Task: estimate the r2SCAN+rVV10 result for CsRb2Mg2Cl7 (I4/mmm).
Answer: heat of formation -2.32 eV/atom

Task: estimate the DFT-r2SCAN result for Ba2Sr6Pd (Fm-3m, No. 225).
Answer: heat of formation -0.17 eV/atom

Task: estimate the DFT-r2SCAN result for YbPd2Si (Pnma).
Answer: heat of formation -0.93 eV/atom

Q: What does r2SCAN+rVV10 give for C10H24N2O4 (C2/m, No. 12)?
A: The heat of formation is -0.42 eV/atom.

Task: estimate the DFT-r2SCAN result for ScNi9Zn2 (P4/mmm).
Answer: heat of formation -0.19 eV/atom

Task: estimate the DFT-r2SCAN result for Ti12Al3Si (Pmmm, No. 47).
Answer: heat of formation -0.28 eV/atom

Q: What does DFT-r2SCAN give for Mn2NiSi (F-43m, No. 216)?
A: The heat of formation is -0.30 eV/atom.

Task: estimate the DFT-r2SCAN result for Y3Mg3Cu2Ga (P-62m, No. 189).
Answer: heat of formation -0.28 eV/atom

Task: estimate the DFT-r2SCAN result for YbSc3(BO3)4 (P-1, No. 2).
Answer: heat of formation -3.23 eV/atom

Q: What does DFT-r2SCAN give for La12Ni5In (Immm, No. 71)?
A: The heat of formation is -0.28 eV/atom.

Task: estimate the DFT-r2SCAN result for NaCuS4O14 (P21/c).
Answer: heat of formation -1.29 eV/atom

Q: What does r2SCAN+rVV10 give for Cs3Bi2 (C2/c, No. 15)?
A: The heat of formation is -0.53 eV/atom.

Task: estimate the DFT-r2SCAN result for Sc11Fe4 (Fm-3m).
Answer: heat of formation 0.03 eV/atom

Task: estimate the DFT-r2SCAN result for CaIn3Ga (C2/m).
Answer: heat of formation -0.29 eV/atom

Q: What does DFT-r2SCAN give for BaMg2Ag2 (I4/mmm, No. 139)?
A: The heat of formation is -0.14 eV/atom.

Task: estimate the DFT-r2SCAN result for Pb3TeO6 (R-3).
Answer: heat of formation -1.21 eV/atom

Q: What does r2SCAN+U give for MgMn2WO6 (P21/c, No. 14)?
A: The heat of formation is -2.33 eV/atom.

Q: What does r2SCAN+U give for RbCrF4 (C2/c, No. 15)?
A: The heat of formation is -3.11 eV/atom.

Q: What does r2SCAN+rVV10 give for Co5RhTe12 (C2/m, No. 12)?
A: The heat of formation is -0.20 eV/atom.

Task: estimate the DFT-r2SCAN result for Mn2Pt8Zn (C2/m, No. 12).
Answer: heat of formation -0.43 eV/atom

Task: estimate the DFT-r2SCAN result for Au2MnIn (P2/m).
Answer: heat of formation -0.25 eV/atom

Q: What does DFT-r2SCAN give for Mg3GaSn4 (Pmmm, No. 47)?
A: The heat of formation is -0.01 eV/atom.

Q: What does DFT-r2SCAN give for Ba5Bi3O11 (Amm2, No. 38)?
A: The heat of formation is -2.10 eV/atom.

Task: estimate the DFT-r2SCAN result for Na3PaSn2S6 (C2/m, No. 12).
Answer: heat of formation -1.28 eV/atom

Task: estimate the DFT-r2SCAN result for Na2Ni2USe4 (P-1).
Answer: heat of formation -1.05 eV/atom

Task: estimate the DFT-r2SCAN result for BaCu4Zn9 (I4/mcm, No. 140).
Answer: heat of formation -0.18 eV/atom

Task: estimate the DFT-r2SCAN result for FrCr3S5 (C2/m, No. 12).
Answer: heat of formation -1.15 eV/atom

Q: What does DFT-r2SCAN give for Na4U3HfN8 (R-3m, No. 166)?
A: The heat of formation is -1.29 eV/atom.

Q: What does DFT-r2SCAN give for Mg2HfIn3 (Cmmm, No. 65)?
A: The heat of formation is -0.19 eV/atom.

Q: What does DFT-r2SCAN give for V2RuRh9 (P4/mmm, No. 123)?
A: The heat of formation is -0.25 eV/atom.

Task: estimate the DFT-r2SCAN result for La3Pd4Ge2Si2 (Immm, No. 71).
Answer: heat of formation -0.96 eV/atom

Task: estimate the DFT-r2SCAN result for V4Cr3Ni (Pmmm, No. 47).
Answer: heat of formation -0.04 eV/atom